Computed values

## monoclinic HfO2 (P21/c), C on O's site next to C on O's site, charge -1, spin 1/2, on the O site with 4 Hf at a mean 2.20 Å and the O site with 3 Hf at a mean 2.08 Å, about C1 symmetry
r2SCAN on HSE06 geometries results
net spin on all the C atoms: 0.61 electrons
net spin on all the Hf atoms: 0.23 electrons
net spin on all the O atoms: 0.16 electrons

## amorphous Si3N4 with surface densities of 4.3 NH2 and 4.3 NH per nm², reaction N-H* + Ru(cymene)(chd) → N-Ru(cymene)(chd·H)* (Ru(cymene)(chd) = (1,3-cyclohexadiene)(p-cymene)ruthenium) at a full inhibitor layer of acetic acid (bound by AcOH + NH2* → C2H3O2* + NH3; 4.3 per nm²), in-plane cell area 1.16 nm²
r2SCAN+rVV10 results
remark: not checked against measurements; a spectator ligand has slipped on or left its metal; its edge-sharing tetrahedra may be unusually reactive; one patch of a glass that a learned potential made; the slab has a lower form
transition-state energy (relative to the separated reactants): 2.02 eV
activation barrier (from the adsorbed state): 2.97 eV
shift of the transition-state energy by the inhibitor (inhibited less uninhibited surface, each at its best site): 1.38 eV
reaction energy (from the separated reactants to the adsorbed products): 1.02 eV

## CH4(ads) on NbSi2(10-12) with Si termination
r2SCAN+rVV10//rev-vdW-DF2 results
remark: the same calculation in rev-vdW-DF2 missed its lab check
adsorption energy (negative if bound): -0.14 eV

## fluorine adatom on NH-precovered ruthenium (0001) (9.8 × 10¹⁴ NH per cm²), slab cell with a surface area of 1.02 nm²
rev-vdW-DF2 results
remark: the layer rearranges into a higher form than its reference, and a lower one may exist
net Bader charge on the adsorbate: -0.68 e
work function change on adsorption: 0.38 eV
highest harmonic wavenumber of the adsorbate: 394 cm-1

## the reaction CH3C(O)CC(CH3)O* → CH3CCC(CH3)O* + O* on Ru/Si-terminated CsCl-type RuSi(110)
harmonic transition-state theory on RPBE//rev-vdW-DF2 results
log10 of the forward rate constant in s⁻¹ (200 °C): -4.2
log10 of the forward rate constant in s⁻¹ (300 °C): -1.3
log10 of the forward rate constant in s⁻¹ (400 °C): 0.7
log10 of the backward rate constant in s⁻¹ (300 °C, per site at unit coverages): 2.6

## sapphire (Al2O3), orientationally averaged
r2SCAN + Boltzmann transport (3- and 4-phonon and isotope scattering) results
remark: not checked against measurements
lattice thermal conductivity at 200 K: 77.4 W/(m K)
lattice thermal conductivity at 300 K: 39.5 W/(m K)
lattice thermal conductivity at 400 K: 27.0 W/(m K)
lattice thermal conductivity at 600 K: 17.0 W/(m K)
expt.: thermal conductivity 36 W/(m K) (α, 298 K, dense)

## bare Al(111), C atom (in C8H10O2Ru; bonded to 3 C and Ru; one of 2 alike) of the adsorbed product of the step Ru(dmbd)(CO)3 → Ru(dmbd)(CO)2* + CO* (dmbd = 2,3-dimethylbutadiene), coverage 0.91 per nm²
r2SCAN ΔSCF on r2SCAN+rVV10 geometries results
remark: not checked against measurements; the product may have lower forms
core-level C 1s binding-energy shift (relative to C bonded to 3 C and Ru in gaseous Ru(dmbd)(CO)3, after adding the adsorbate-free surface's work function): -1.78 eV
initial-state part of the C 1s shift (relative to C bonded to 3 C and Ru in gaseous Ru(dmbd)(CO)3, after adding the adsorbate-free surface's work function): 0.45 eV
final-state (screening) part of the C 1s shift (relative to C bonded to 3 C and Ru in gaseous Ru(dmbd)(CO)3, after adding the adsorbate-free surface's work function): -2.23 eV

## Mo(110), with half a layer of O in threefold hollows (2×1), C atom (in C6H13S; bonded to 2 H and 2 C; C-C 1.52 to 1.53 Å) of reacted HexSH (split into C6H13S (on Mo) and H (on Mo)), coverage 0.89 per nm²
PBEsol ΔSCF on r2SCAN+rVV10 geometries results
remark: its lab check passed, but had no case like this; other products may be lower
core-level C 1s binding energy (from the Fermi level, calibrated to one measured line): 284.99 eV

## InGaZnO4 in the amorphous phase, O atom (bonded to 2 In and 1 Zn; 3.61 Å from the defect) at interstitial H (charge +1; as a hydroxyl; nearest metals Ga at 2.3 Å, Zn at 2.6 Å, In at 2.8 Å, In at 2.9 Å and In at 3.0 Å)
r2SCAN meta-GGA results
remark: not checked against measurements; a learned potential made the glass; includes a lasting rearrangement of the glass; without the cell's charged background, about 0.2 eV higher per unit of positive charge; with the core hole its sign may differ
initial-state O 1s binding-energy shift (relative to its element's mean in the defect-free film): -0.48 eV
initial-state O 1s binding-energy shift (relative to the same atom without the defect): -0.08 eV

## an extra Ir atom in amorphous Al2O3, charge +1, mean over cells' lowest sites
r2SCAN meta-GGA results
remark: a learned potential made the glass
Bader charge of Ir: 0.25 e
net spin moment: 0 μB

## aqueous-phase reaction of HF2⁻ with GeH(OH)2-GeH3 (Ge cluster model) that breaks the Ge-Ge bond, explicit solvation by 3 further H2O, 1 mol dm⁻³ etchant, by an associative mechanism
LC-ωPBE-D3(BJ)/SMD//B3LYP-D4 results
remark: this method missed its lab check
Gibbs energy of the reactant complex relative to the separated reactants (25 °C): 25.2 kJ/mol
Gibbs energy of the first transition state relative to the separated reactants (Ge-F forms, 25 °C): 46.0 kJ/mol
Gibbs energy of the first intermediate relative to the separated reactants (adduct, 25 °C): 41.0 kJ/mol
Gibbs energy of the second transition state relative to the separated reactants (Ge-Ge breaks, 25 °C): 142.3 kJ/mol
Gibbs energy of the second intermediate relative to the separated reactants (with the bond broken and a new group on the center, 25 °C): 135.6 kJ/mol
Gibbs energy of the third transition state relative to the separated reactants (2 H transfers, 25 °C): 132.9 kJ/mol

## N1 Ti1 (Fm-3m), pure shear stress on the (110) plane in the [001] direction
r2SCAN meta-GGA results
remark: past the first instability in r2SCAN
volume change (at 31.5% shear strain): 0.7 %
volume change (at 35% shear strain): 1.2 %
volume change (at 38.5% shear strain): 2.4 %
volume change (at 42% shear strain): 5.1 %
volume change (at 45.5% shear strain): 7.7 %

## Si40C44H60 model of a-SiC:H at 42 at% H, reaction Si-H + H2 → Si-H + H2 of one molecule with one Si-H bond, local environment of one 1.47 Å bond selected for an energetically low transition state: target Si linked to 1 H and 3 C, outgoing H to 1 Si
transition-state theory on r2SCAN+rVV10 results
remark: not checked against measurements; the glass is a bond-switching model; other bonds change too; no tunnelling or back reaction
log10 of the prefactor in s⁻¹ (including the zero-point term, 25 °C): 11.9
log10 of the rate constant in s⁻¹ (once the molecule is beside the bond, 400 °C): -5.5
log10 of the rate per bond in s⁻¹ (in equilibrium with the gas at 1 bar, 400 °C): -11.1
log10 of the prefactor in s⁻¹ (including the zero-point term, 400 °C): 11.7
log10 of the rate constant in s⁻¹ (once the molecule is beside the bond, 900 °C): 1.6
log10 of the rate per bond in s⁻¹ (in equilibrium with the gas at 1 bar, 900 °C): -3.6

## a-In-Zn-O (cation ratio In:Zn = 1:2), Zn atom (bonded to 5 O at 2.00 to 2.30 Å), sample 2, generated by quenching, no defect introduced
HSE06 on r2SCAN geometries results
remark: such values missed their lab check; a learned potential made the glass
quadrupole coupling C_Q of ⁶⁷Zn: 17.1 MHz

## zinc-blende GaAs (F-43m), point defect Ag(Ga), 1×10²⁰ cm⁻³ of defects in the -2 charge state, neglecting phonon-carrier scattering
HSE06 (partly with r2SCAN force constants) + T-matrix and Boltzmann transport results
remark: the same calculation in r2SCAN missed its lab check on dopants that give free carriers; the defect's scattering is probably a little low
lattice thermal conductivity at 300 K (with only the defect's force-constant change): 28.4 W/(m K)

## a (110) superlattice of rutile TiO2 and SnO2, 3 and 1 cation planes in turn, stress-free, space group P1, the ideal rutile cell's axes a ≤ b, single domain at 0 K and fixed strain
DFT (PBEsol) results
remark: the same calculation in r2SCAN+rVV10 missed its lab check; the rutile cell can't hold a distortion that may lower it; the cell is polar, so this may be a frozen ferroelectric's response; undoped rutile TiO2 comes out much too soft
permittivity between fields of ±1 MV/cm (normal to the layers): 47.5
polarization induced by 1 MV/cm (normal to the layers, in the stiffer sense): 4.11 μC/cm²
energy density stored at 1 MV/cm (normal to the layers, in the stiffer sense): 2.05 J/cm³
polarization induced by 1 MV/cm (normal to the layers, in the softer sense): 4.12 μC/cm²
energy density stored at 1 MV/cm (normal to the layers, in the softer sense): 2.05 J/cm³

## gas-phase DEA reaction SiOF2 + e⁻ → SiF2 + O⁻
CCSD(T)//ωB97X-D3(BJ) results
remark: not checked against measurements
thermochemical threshold energy at 0 K: 3.84 eV

## hydroxylated β-Ga2O3(010) slab with initial terminal and bridging OH densities of 5.8 and 5.8 nm⁻², respectively, and Br in place of 0.7 OH per nm², reaction OH(surface) + HBr(g) → Br(surface) + H2O(g), 1.37 nm² slab cell
HSE06//r2SCAN+rVV10 results
remark: not checked against measurements
mean reaction energy (from zero up to this coverage): -0.68 eV

## B2 NiAl (Pm-3m)
r2SCAN meta-GGA results
remark: not checked against measurements
electron-phonon coupling constant λ: 0.269
transport electron-phonon coupling constant λ_tr: 0.314
logarithmic average phonon energy ω_log: 20.2 meV

## F-loss channel forming IF⁻ in DEA to gaseous IF2
r2SCAN-D4//ωB97X-D3(BJ) results
remark: not checked against measurements
thermochemical threshold energy at 0 K: 0.05 eV

## a-In-Zn-O (cation ratio In:Zn = 1:3), O atom (bonded to 1 In and 3 Zn at 1.92 to 2.58 Å), sample 1, generated by quenching, no defect introduced
r2SCAN with semicore states results
remark: such values missed their lab check; a learned potential made the glass
quadrupole coupling C_Q of ¹⁷O: 4.00 MHz

## gaseous ZrF(OH), name: fluoro(hydroxo)zirconium
ωB97X-D3(BJ) results
remark: a ground state's spin is unsure
harmonic wavenumber (mode 1 of 6 in ascending order): 93 cm-1
harmonic wavenumber (mode 2 of 6 in ascending order): 385 cm-1
harmonic wavenumber (mode 3 of 6 in ascending order): 416 cm-1
harmonic wavenumber (mode 4 of 6 in ascending order): 617 cm-1
harmonic wavenumber (mode 5 of 6 in ascending order): 692 cm-1
harmonic wavenumber (mode 6 of 6 in ascending order): 3998 cm-1

## H_i defect in amorphous In-Ga oxide, cation ratio In:Ga = 1:1, -1 charge state, H–Ga and H–In bond lengths 1.62 and 2.04 Å, shortest H···O distance 2.41 Å
r2SCAN meta-GGA results
remark: a learned potential made the glass; this method's wavenumbers just missed their lab check
highest harmonic wavenumber of H: 1773 cm-1
Bader charge of H: -0.47 e

## model ruthenium native oxide, disordered RuO2 on Ru(0001), OH density 3.8 per nm², MoCl5 adsorbed on a full inhibitor layer of (dimethylamino)trimethylsilane (bound by SiMe3(NMe2) + H* → SiC3H9* + C2H7N; 2.5 per nm²), in-plane cell area 1.57 nm²
transition-state theory on optB88-vdW//r2SCAN+rVV10 results
remark: not checked against measurements; its electronic state is in doubt; one patch of a glass that a learned potential made; with estimated vibrations
Arrhenius activation energy of molecular desorption (400 °C): 0.67 eV
log10 of the rate constant of molecular desorption in s⁻¹ (250 °C): 10.3
log10 of the rate constant of molecular desorption in s⁻¹ (400 °C): 11.8
log10 of the rate constant of molecular desorption in s⁻¹ (550 °C): 12.7

## gas-phase formation of Al(SiH3)(CH3)2 and SiH3Cl from Al(CH3)2Cl and Si2H6 by silylation
transition-state theory with Eckart tunneling on PBE0-D3(BJ)//ωB97X-D3(BJ) results
remark: not checked against measurements
log10 of the rate constant in cm³ molecule⁻¹ s⁻¹ (100 °C, high-pressure limit): -32.6
log10 of the rate constant in cm³ molecule⁻¹ s⁻¹ (200 °C, high-pressure limit): -28.8
log10 of the rate constant in cm³ molecule⁻¹ s⁻¹ (300 °C, high-pressure limit): -26.2
log10 of the rate constant in cm³ molecule⁻¹ s⁻¹ (400 °C, high-pressure limit): -24.4

## bixbyite In2O3, point defect Zr(In), C2 site of the In sublattice, net charge +1, 1x10^20 defects per cm^3, ignoring scattering by free electrons and holes
r2SCAN + T-matrix and Boltzmann transport results
remark: this method missed its lab check on dopants that give free carriers; the defect's scattering is probably a little low
mean phonon-defect scattering rate from the force-constant change alone (0.5 THz): 0.0027 ns⁻¹
mean phonon-defect scattering rate from the force-constant change alone (1 THz): 0.050 ns⁻¹
mean phonon-defect scattering rate from the force-constant change alone (1.5 THz): 0.29 ns⁻¹
mean phonon-defect scattering rate from the force-constant change alone (2 THz): 1.1 ns⁻¹
mean phonon-defect scattering rate from the force-constant change alone (3 THz): 9.1 ns⁻¹
mean phonon-defect scattering rate from the force-constant change alone (4 THz): 13 ns⁻¹

## acetylacetone (enol) adsorbed on bare RuAl(110), coverage 1.00 per nm², intact
rev-vdW-DF2 results
remark: the same calculation in r2SCAN+rVV10 missed its lab check
adsorption energy (negative if bound): -1.62 eV

## isolated neutral Ar–Se atom pair, zero of energy at infinitely separated atoms, lowest electronic state obtained
scalar-relativistic r2SCAN results
remark: not checked against measurements
interaction energy (3 Å apart): 0.095 eV
interaction energy (3.25 Å apart): 0.022 eV

## a-In-Zn-O (cation ratio In:Zn = 1:1), O atom (bonded to 3 In and 1 Zn; 3.42 Å from the defect) at an O vacancy holding one H (charge -1; as H on metal; the missing O was bonded to 3 In and 1 Zn; nearest metals In at 1.7 Å, In at 2.3 Å, In at 2.5 Å, In at 2.5 Å and Zn at 3.5 Å)
r2SCAN meta-GGA results
remark: such values missed their lab check; a learned potential made the glass; it may ionize in a larger cell; metals trap two of the electrons, and in HSE06 such forms are almost never as stable as charge +1
quadrupole coupling C_Q of ¹⁷O: -1.43 MHz
field-gradient asymmetry η: 0.77

## the reactant complex of the gas-phase reaction HfCp2Cl2 + SiH3OH → Hf(OSiH3)CpCl2 + CpH, singlet; second reactant: a molecular model of a lone silanol, in its smallest model; surface modeled: silica
ωB97X-D3(BJ) results
H-C distance (bond that the reaction forms): 3.10 Å
H-C Mayer bond order (bond that the reaction forms): 0.00

## Cu self-diffusion along the coincidence interface of Cu(111) with bcc Ta(110), 14:10 coincidence cell, rotation angle 10.2°, Ta strained by 3.1% and -2.7%
RPBE results
remark: the same calculation in r2SCAN missed its lab check; an idealized interface
activation energy including any defect formation (along [-101]): 1.09 eV
activation energy including any defect formation (along [1-21]): 1.09 eV
activation energy in the easiest direction minus the bulk's: -0.61 eV

## interstitial H near the interface of SiO2 on Si0.75Ge0.25(001) strained to Si, 6.8 Å into the Si0.75Ge0.25 from interface 2, bonded to 1 Ge + 1 Si at charge +1, bonded to 1 Si at charge -1, Fermi level at the VBM of Si0.75Ge0.25, against H2 molecules
HISS results
remark: one site in one model; its depth differs with its charge; not checked against measurements
formation energy (charge -1): 2.42 eV